DFT results

We ran Boltzmann equation in PET-MAD, on a structure that the potential relaxed and DFT didn't on monoclinic Ba4Si4C3 (P2_1) (temperature: 300) and found that its phonon ⟨Γ/ω⟩ at 300 K (MLIP, BTE) is 6.42 %, its relative weight of the Wigner coherence term in κ_lat at 300 K (BTE with an ML interatomic potential) is 30.94 %, its τ_4ph⁻¹/τ_tot⁻¹ for heat-carrying phonons at T = 300 K (machine-learned potential, Boltzmann equation) is 25.7 % and its cutoff MFP giving half of the total lattice thermal conductivity at 300 K by the BTE with a machine-learned force field is 7.1 nm. When triclinic ordered Cs0.75Na0.25AlO2 (P-1) (temperature: 300) is calculated with Boltzmann equation in PET-MAD, on a structure that the potential relaxed and DFT didn't, the phonon ⟨Γ/ω⟩ at 300 K (MLIP, BTE) is 9.85 %. We ran Boltzmann equation in PET-MAD, on a structure that the potential relaxed and DFT didn't on rhombohedral Cs8AuTl6In5 (R-3c) (temperature: 300) and found that its phonon ⟨Γ/ω⟩ at 300 K (MLIP, BTE) is 7.60 %. When orthorhombic Fe2O3 (Imm2) (temperature: 300) is calculated with Boltzmann equation in PET-OMat, on a structure that the potential relaxed and DFT didn't, the phonon ⟨Γ/ω⟩ at 300 K (MLIP, BTE) is 4.14 %, the relative weight of the Wigner coherence term in κ_lat at 300 K (BTE with an ML interatomic potential) is 6.07 %, the τ_4ph⁻¹/τ_tot⁻¹ for heat-carrying phonons at T = 300 K (machine-learned potential, Boltzmann equation) is 34.5 % and the cutoff MFP giving half of the total lattice thermal conductivity at 300 K by the BTE with a machine-learned force field is 8.3 nm. When Cu3UO6 (Pa-3) (temperature: 300) is calculated with Boltzmann equation in PET-OMat, on a structure that the potential relaxed and DFT didn't, the phonon ⟨Γ/ω⟩ at 300 K (MLIP, BTE) is 38.52 %. We ran Boltzmann equation in PET-MAD, on a structure that the potential relaxed and DFT didn't on rhombohedral Tl3SbS3 (R3m) (temperature: 300) and found that its phonon ⟨Γ/ω⟩ at 300 K (MLIP, BTE) is 10.65 %. When orthorhombic NaHgSb (Pbca) (temperature: 300) is calculated with Boltzmann equation in PET-MAD, on a structure that the potential relaxed and DFT didn't, the phonon ⟨Γ/ω⟩ at 300 K (MLIP, BTE) is 12.10 %. We ran Boltzmann equation in PET-MAD, on a structure that the potential relaxed and DFT didn't on tetragonal RbLiCrO4 (I-4) (temperature: 300) and found that its phonon ⟨Γ/ω⟩ at 300 K (MLIP, BTE) is 19.79 %. We ran Boltzmann equation in PET-MAD, on a structure that the potential relaxed and DFT didn't on orthorhombic TlGeTeCl (Pmn2_1) (temperature: 300) and found that its phonon ⟨Γ/ω⟩ at 300 K (MLIP, BTE) is 8.66 %. When Mg2Ni3O6 (C2) (temperature: 300) is calculated with Boltzmann equation in PET-OMat, on a structure that the potential relaxed and DFT didn't, the phonon ⟨Γ/ω⟩ at 300 K (MLIP, BTE) is 2.39 %, the relative weight of the Wigner coherence term in κ_lat at 300 K (BTE with an ML interatomic potential) is 16.44 %, the τ_4ph⁻¹/τ_tot⁻¹ for heat-carrying phonons at T = 300 K (machine-learned potential, Boltzmann equation) is 3.8 % and the cutoff MFP giving half of the total lattice thermal conductivity at 300 K by the BTE with a machine-learned force field is 16.2 nm. When rhombohedral SrPb2Ge2O7 (R-3c) (temperature: 300) is calculated with Boltzmann equation in PET-MAD, on a structure that the potential relaxed and DFT didn't, the phonon ⟨Γ/ω⟩ at 300 K (MLIP, BTE) is 9.97 %. When orthorhombic Cs3As7 (Cmc2_1) (temperature: 300) is calculated with Boltzmann equation in PET-MAD, on a structure that the potential relaxed and DFT didn't, the phonon ⟨Γ/ω⟩ at 300 K (MLIP, BTE) is 8.91 %.